| Formula | Space group | Case | Theory | Mean atomic volume [Å3/atom] |
|---|---|---|---|---|
| SnCd2Li4GeS8 | Pm | at p = 1 GPa | MACE-MPA-0 (machine-learned potential) | 22.1 |